First-principles data

crystal  space group  system  experimental value  theory  remark  result
HfVS4  P2/m  -  -  DFT-LDA  -  density of states within about 0.2 eV of the Fermi level 0.597 states/eV per atom; spin polarisation near the Fermi level 46.73 %; largest spin moment on one atom 0.666 μB
ordered Na0.75Li0.25NbO3  R3  -  -  rSCAN  doubtful  hole mass (harmonic mean over directions) 3.660 m_e
TiPdSi2  Pmc21  -  -  GGA-PBEsol  -  formation energy -0.6 eV per atom
rock-salt InN  Fm-3m  (001) surface, 18.6 Å film  bulk InN (wurtzite, P63mc): band gap 0.7 eV (298 K, approximate)  GGA-PBEsol  -  computed band gap 0.0 eV
AgCu3Ni2Sn2  Pm  neutral tin monovacancy (site 2 of 2), supercell size: 32 atoms  -  GGA-PBEsol  -  density of states within about 0.4 eV of the Fermi level 0.467 states/eV per atom
orthorhombic magnesium silicon nitride  Pna21  lithium on the magnesium site, 1-in-8 replacement  -  GGA-PBE  -  substitution energy 2.3 eV
Sb2SSeTe  R3m  -  -  MACE-MPA-0+D3(BJ) (machine-learned potential)  -  lowest optical phonon at the zone centre (negative if imaginary) 61.11 cm⁻¹
NaCrS2  P-3m1  (11-20) surface, 7.0 Å film  -  MACE-MPA-0 (machine-learned potential)  -  surface energy 0.7 J/m²
Y2Ni2BiSb  R3m  (11-20) facet, film 9.1 angstroms in thickness  -  GGA-PBE  -  surface energy 1.2 J/m²
Ba2TaSnO6  Fm-3m  -  -  GGA-PBE  -  volume 16 Å³ per atom
cubic strontium titanate  Pm-3m  lanthanum on the strontium site, 1-in-8 replacement  -  GGA-PBE  -  lattice constant a 3.940 Å; mean distance from the doped site to its 12 nearest neighbours 2.740 Å; change in volume per atom 0.172 %
lithium cobalt phosphate  I-4  (100) facet, film 7.1 angstroms in thickness  -  GGA-PBEsol  -  largest spin moment on one atom 2.544 μB